DFT results

crystal & space group & case & functional & remark & result \\
\hline
Ge2BiSbTe6 & Cm & - & PBEsol & - & volume 29.4 Å³ per atom \\
BaZnO2 & Pna21 & (010) surface, 11.0 Å film & HSE06 & - & computed band gap 3.44 eV \\
AlMn$_2$Si & No. 123 & - & r2SCAN & - & density of states within about 0.4 eV of the Fermi level 0.674 states/eV per atom; spin polarisation near the Fermi level -71.53 %; largest spin moment on one atom 1.442 μB \\
Al$_4$TaHf & No. 216 & neutral missing Ta atom (v$_{Ta}$), 24-atom cell, chemical potentials of the pure elements & HSE06 & doubtful: it includes the strain energy of another functional's geometry & defect formation energy 2.78 eV \\